Simulation summary

According to rMS-RPBEl, intermetallic TaMoNiAl9 (space group R3) (remark: doubtful: it includes the strain energy of another functional's geometry) has an E_f of -0.20 eV per atom.

At the DFT-PBEsol level, Au5Cu3 (space group I4mm) (at 8 GPa) shows a density of states within about 0.2 eV of the Fermi energy of 0.269 states/eV per atom.